DFT results

the gas-phase reaction Ir(iPr-amd)(CO)2 + H2 → IrH(CO)2 + HiPr-amd (iPr-amd: N,N'-diisopropylacetamidinato) was studied in ωB97M(2)//PBE0-D3(BJ) (remark: not checked against measurements), where its reaction enthalpy ΔH_r at T = 298 K equals 204.5 kJ mol⁻¹.